{"formula": "amorphous InGaZnO4 (cooled at 270 K/ps)", "case": "O atom (bonded to 2 In and 1 Zn; 3.04 Å from the defect) at an O vacancy (charge 0; the missing O was bonded to 2 In and 2 Zn; nearest metals Zn at 1.7 Å, In at 1.9 Å, In at 2.1 Å, Zn at 2.6 Å and Zn at 3.2 Å)", "xc": "LAK on r²SCAN geometries", "remark": "such values missed their lab check; a learned potential made the glass", "quadrupole coupling C_Q of ¹⁷O [MHz]": 4.05}
{"formula": "In2O3 in the amorphous state", "case": "O atom (bonded to 4 In; 2.45 Å from the defect) at an O vacancy holding one H (charge +1; as H on metal; the missing O was bonded to 4 In; nearest metals In at 2.0 Å, In at 2.1 Å, In at 2.4 Å, In at 2.4 Å and In at 3.7 Å)", "xc": "LAK on r²SCAN geometries", "remark": "such values missed their lab check; a learned potential made the glass", "quadrupole coupling C_Q of ¹⁷O [MHz]": -1.90}
{"formula": "amorphous In-Ga-Zn-O (In:Ga:Zn = 1:1:2)", "case": "O atom (bonded to 1 In, 1 Ga and 2 Zn; 2.68 Å from the defect) at an O vacancy (charge 0; the missing O was bonded to 2 In and 2 Zn; nearest metals Zn at 1.7 Å, In at 2.0 Å, In at 2.1 Å, Zn at 2.4 Å and In at 3.2 Å)", "xc": "LAK on r²SCAN geometries", "remark": "such values missed their lab check; a learned potential made the glass", "quadrupole coupling C_Q of ¹⁷O [MHz]": -3.26}
{"formula": "amorphous In-Ga-Zn-O (In:Ga:Zn = 1:4:1)", "case": "O atom (bonded to 2 Ga and 1 Zn; 3.19 Å from the defect) at an O vacancy (charge 0; the missing O was bonded to 3 Ga; nearest metals Ga at 1.6 Å, Ga at 1.7 Å, Ga at 2.4 Å, Ga at 2.8 Å and Ga at 3.2 Å)", "xc": "LAK on r²SCAN geometries", "remark": "such values missed their lab check; a learned potential made the glass", "quadrupole coupling C_Q of ¹⁷O [MHz]": 3.22}